Calculated properties

rutile tin dioxide [P4₂/mnm], H interstitial defect complexed with a Zn atom occupying a Sn lattice site (Hᵢ–Zn_Sn), charge 0, spin 1/2, about C1 symmetry, nucleus: Sn with 6 O at 1.99 to 2.16 Å, 2.16 Å from the atom with the most spin | r2SCAN on HSE06 geometries (remark: the isotropic part lacks core polarization) | isotropic ¹¹⁹Sn hyperfine coupling constant A_iso 135 MHz | anisotropic part (A∥ − a)/2 of the ¹¹⁹Sn hyperfine interaction 6.35 MHz